- PdNi$_{3}$As$_{4}$ [P-3m1, no. 164]: DFT-r2SCAN ΔE$_{f}$ -0.3 eV/atom